First-principles data

Q: What does r2SCAN ΔSCF on r2SCAN+rVV10 geometries give for a Si atom (in C8H21N2Si; bonded to H and 2 N, and to Si of the surface) of reacted SiH2(NHtBu)2 (split into C8H21N2Si (on Si) and H (on Si)) on bare Si(100), with buckled dimers (p(2×2)) (coverage 0.42 per nm²) (remark: its lab check passed, but had no case like this; other products may be lower)?
A: The EB(Si 2p3/2) (adsorbate-free surface E_vac = 0, calibrated to one experimental line) is 106.21 eV, the Si 2p3/2 CLS relative to the substrate component is 1.96 eV, the initial-state component of the Si 2p3/2 binding energy shift with respect to the substrate line is 1.03 eV and the ΔBE_final(Si 2p3/2) vs. substrate peak is 0.93 eV.

Task: estimate the r2SCAN ΔSCF on r2SCAN+rVV10 geometries result for a Si atom (bonded to 2 H and 2 N, and to 2 Ni of the surface) of intact adsorbed SiH2(NHtBu)2 on clean NiSi(010) slab (Miller indices referred to the Pnma cell with b shortest) (θ = 0.44 nm⁻²) (remark: its lab check passed, but had no case like this; the thin slab distorts; the surface is metastable, as it has a lower form).
Answer: Si 2p3/2 binding energy (referenced to the Fermi level, calibrated to one measured line) 101.22 eV, Si 2p3/2 CLS relative to the substrate component 1.65 eV, initial-state component of the Si 2p3/2 binding energy shift with respect to the substrate line 0.89 eV and ΔBE_final(Si 2p3/2) vs. substrate peak 0.76 eV

Task: estimate the PBEsol ΔSCF on r2SCAN+rVV10 geometries result for a surface Si atom (bonded to 3 N, and to N of the adsorbate; 0.2 Å below the adsorbate-free surface's top heavy atom) beside intact adsorbed SiMe3(NHSiMe3) on beta-Si₃N₄ (0001) (clean surface) (θ = 0.67 nm⁻²) (remark: its lab check passed, but had no case like this; the surface is metastable, as it has a lower form; at best metastable, as a reacted form is lower).
Answer: EB(Si 2p3/2) (adsorbate-free surface E_vac = 0, calibrated to one experimental line) 106.92 eV and Si 2p3/2 CLS relative to the substrate component 0.19 eV

Q: What does HSE06 ΔSCF on r2SCAN+rVV10 geometries give for a surface Si atom (bonded to 3 Ge, and to N of the adsorbate; 0.4 Å below the adsorbate-free surface's top heavy atom) beside intact adsorbed HfCp(NMe2)3 on clean Si₀.₅Ge₀.₅(100)-p(2×2) with buckled dimers (θ = 0.82 nm⁻²) (remark: its lab check passed, but had no case like this; one random arrangement of the alloy; partly dissociated, with a bond stretched by over 18%; at best metastable, as a reacted form is lower)?
A: The EB(Si 2p3/2) (adsorbate-free surface E_vac = 0, calibrated to one experimental line) is 104.64 eV and the Si 2p3/2 CLS relative to the substrate component is 0.41 eV.

Q: What does PBEsol ΔSCF on r2SCAN+rVV10 geometries give for a Si atom (in Cl3Si; bonded to 3 Cl, and to O of the surface) of reacted SiCl4 (split into Cl3Si (on O) and CH3Cl (with CH3 from the slab, with no bond to the surface)) on α-cristobalite SiO2(101) with 4.9 OCH3 per nm² (coverage 0.61 per nm²) (remark: its lab check passed, but had no case like this; other products may be lower)?
A: The EB(Si 2p3/2) (adsorbate-free surface E_vac = 0, calibrated to one experimental line) is 108.36 eV and the Si 2p3/2 CLS relative to the substrate component is 0.97 eV.